DFT results

Zr₃InC₂ in No. 194 was studied in r2SCAN meta-GGA, where its density equals 6.86 g/cm³, its energy above competing phases equals -14 meV/atom, its cohesive energy equals 6.69 eV/atom and its states at Fermi level equals 0.25 per eV per atom.
titanium(III) sulfide in No. 12 was studied in r²SCAN+rVV10, where its density equals 3.70 g/cm³, its energy above competing phases equals 21 meV/atom, its cohesive energy equals 5.46 eV/atom and its states at Fermi level equals 0.53 per eV per atom. Experiment gives Ti2S3 (phase not stated) a density of 3.52 g/cm³.
InTe3 in P21/m was studied in r2SCAN meta-GGA, where its density equals 6.51 g/cm³, its energy above competing phases equals 111 meV/atom, its cohesive energy equals 2.48 eV/atom and its states at Fermi level equals 0.30 per eV per atom.
Within r²SCAN+U, m-lanthanum niobate is found to have a density of 5.85 g/cm³ and an energy above competing phases of -84 meV/atom. Measurements on it find a density of 5.906 g/cm³ (monoclinic, powder, X-ray density, XRD unit cell).
BaNi2Cu3 in P6/mmm was studied in r2SCAN meta-GGA, where its density equals 7.91 g/cm³, its energy above competing phases equals 98 meV/atom, its cohesive energy equals 3.75 eV/atom and its states at Fermi level equals 0.36 per eV per atom.
Within r2SCAN meta-GGA, Ba2HfTiO6 in P4mm is found to have a density of 7.19 g/cm³, an energy above competing phases of 2 meV/atom and a cohesive energy of 6.75 eV/atom.
Within r2SCAN meta-GGA, HfMoC2 in R3m is found to have a density of 10.85 g/cm³, an energy above competing phases of 102 meV/atom, a cohesive energy of 7.35 eV/atom and a states at Fermi level of 0.02 per eV per atom.
Within r2SCAN meta-GGA, Sc₄Ni₂In₅ in No. 55 is found to have a density of 6.55 g/cm³, a cohesive energy of 3.92 eV/atom and a states at Fermi level of 0.56 per eV per atom.
LaNbSi in No. 129 (non-spin-polarized) was studied in r2SCAN meta-GGA, where its density equals 6.19 g/cm³, its cohesive energy equals 5.60 eV/atom and its states at Fermi level equals 0.661 per eV per atom.
Within r2SCAN meta-GGA, Co8Rh15TiS32 in R3m is found to have a density of 5.42 g/cm³, an energy above competing phases of 0 meV/atom, a cohesive energy of 4.56 eV/atom and a states at Fermi level of 0.21 per eV per atom.
gadolinite-(Y) (Y₂Be₂FeSi₂O₁₀) was studied in r2SCAN meta-GGA, where its density equals 4.40 g/cm³, its energy above competing phases equals -8 meV/atom and its cohesive energy equals 6.57 eV/atom. Measurements on Y2Be2FeSi2O10 (P21/c) find a density of 4.25 g/cm³ (gadolinite-(Y)).
Within r²SCAN+rVV10, shandite Rh3Sn2S2 in R-3m is found to have a density of 8.25 g/cm³, an energy above competing phases of 13 meV/atom, a cohesive energy of 4.94 eV/atom and a states at Fermi level of 0.54 per eV per atom. In experiments on it, the density is 8.243 g/cm³ (trigonal, X-ray density).